First-principles data

formula	symmetry	system	theory	formation energy [eV per atom]	measured
Sn4Sb4Te3	R-3m, rhombohedral	spin-unpolarized	r2SCAN+rVV10	-0.10	-
HfN	P63/mmc	-	DFT (r2SCAN)	-1.92	HfN (cubic, Fm-3m): formation enthalpy = -373.6 kJ/mol (298 K)
Zr3LiP4	Cmmm, orthorhombic	-	DFT (PBEsol)	-1.20	-
MgKP	P4/nmm, tetragonal	-	hybrid DFT (HSE06)	-0.74	-